bare, unpassivated (110) GaAs, surface As atom (bonded to 3 Ga, and to Si of the adsorbate; 0.4 Å below the adsorbate-free surface's top heavy atom) beside reacted SiH2Cl2 (split into ClH2Si (on As) and Cl (on Ga)), 0.74 nm⁻² coverage by r2SCAN ΔSCF on r2SCAN+rVV10 geometries (remark: its lab check passed, but had no case like this; other products may be lower) => core-level As 3d5/2 binding-energy shift (relative to the substrate's own line) 0.52 eV, initial-state part of the As 3d5/2 shift (relative to the substrate's own line) 0.26 eV, final-state (screening) part of the As 3d5/2 shift (relative to the substrate's own line) 0.26 eV